trigonal La4Se2I3 [P-3m1, #164]
functional: r2SCAN+rVV10, for its lowest face
surface energy: 0.11 J m⁻²
Φ: 3.83 eV

Ba5Zn6 [Cmmm]
functional: r2SCAN+rVV10, for its lowest face
surface energy: 0.40 J m⁻²
Φ: 2.16 eV

ZnBe2S3 [Cmc21]
functional: r2SCAN+rVV10, for its lowest face
surface energy: 0.72 J m⁻²
surface ionization energy: 6.87 eV

tetragonal Zr2TaC3 [I4/mmm, #139]
functional: r2SCAN, for its lowest face
surface energy: 1.56 J m⁻²
Φ: 3.48 eV

orthorhombic Li2MnN2 [Ibam, #72]
functional: r2SCAN, for its lowest face
surface energy: 0.75 J m⁻²
surface ionization energy: 3.08 eV

Mn4FeAl5 [P4/mmm]
functional: r2SCAN, for its lowest face
surface energy: 1.57 J m⁻²
Φ: 4.62 eV

monoclinic SrNiZn [C2/m, #12]
functional: r2SCAN, for its lowest face
surface energy: 0.51 J m⁻²
Φ: 2.08 eV

trigonal ScHf2N3 [P-3m1, #164]
functional: r2SCAN, for its lowest face
surface energy: 1.64 J m⁻²
Φ: 1.93 eV

cubic HgF2
functional: r2SCAN, for its lowest face
surface energy: 0.34 J m⁻²
surface ionization energy: 8.14 eV

tetragonal LaMo2Si2C [P4/mmm, #123]
functional: r2SCAN, for its lowest face
surface energy: 1.57 J m⁻²
Φ: 3.44 eV

rhombohedral Lu2SI2 [R-3m, #166]
functional: r2SCAN+rVV10, for its lowest face
surface energy: 0.13 J m⁻²
Φ: 3.36 eV

tetragonal Cd4MnTe5 [I-4, #82]
functional: r2SCAN+rVV10, for its lowest face
surface energy: 0.40 J m⁻²
surface ionization energy: 5.55 eV